Calculated properties

Q: What does r²SCAN+rVV10 give for Hf0.5Zr0.5O2 (polar orthorhombic, No. 29) doped with Ba and W on 6.25% and 6.25% of the cation sites respectively (at zero stress, single quasirandom Hf14Zr14Ba2W2O64 supercell without domain walls, tensor axes: 1 long axis, 3 along P (P = 0 in fluorite)) (remark: not checked against measurements)?
A: The 33 component of the piezoelectric stress tensor e is -2.34 C/m2, the 31 component of the piezoelectric stress tensor e is -3.19 C/m2, the 32 component of the piezoelectric stress tensor e is -2.10 C/m2, the 15 component of the piezoelectric stress tensor e is -0.45 C/m2 and the 24 component of the piezoelectric stress tensor e is 0.66 C/m2.

Task: estimate the DFT (PBEsol) result for Ho-doped polar orthorhombic HfO2 (Pca2₁) with Ho on 18.8% of cation sites and charge-compensating vacancies on 4.69% of O sites (at zero stress, single quasirandom Hf26Ho6O61 supercell without domain walls, tensor axes: 1 long axis, 3 along P (P = 0 in fluorite)) (remark: not checked against measurements; the polar phase is strongly distorted).
Answer: 33 component of the piezoelectric stress tensor e 0.06 C/m2, 31 component of the piezoelectric stress tensor e 1.15 C/m2, 32 component of the piezoelectric stress tensor e 0.25 C/m2, 15 component of the piezoelectric stress tensor e 0.34 C/m2 and 24 component of the piezoelectric stress tensor e 0.73 C/m2